MgNiGa5 (space group P4/mmm) by DFT (r2SCAN) => rigidity modulus 18 GPa, Young's modulus 50 GPa
tetragonal Be₂HgTe₄Zn (space group I4̄) by r2SCAN+rVV10 => bulk modulus B_0 54 GPa
NaMgBi (space group P-62m) by DFT (r2SCAN) => bulk modulus B_0 32 GPa
cubic Ga₃Se₄ (space group P4̄3m), (100)-oriented surface by RPBE (remark: relaxed again to a volume 11% larger than its try's) => RPBE-calculated hydrogen adsorption energy ΔE_H* 0.70 eV, RPBE-calculated adsorption energy E_ads for OH 0.47 eV, difference in adsorption energy (H minus OH) calculated with the RPBE functional 0.22 eV